Calculated properties

Q: What does GGA-PBEsol give for Ag replacing Ni at the (110) twin boundary in NiSi with the MnP structure (one solute per 0.68 nm² of boundary area) (remark: not checked against measurements)?
A: The energy change on moving the solute from a substitutional site in bulk NiSi to the most stable segregation site is -0.36 eV.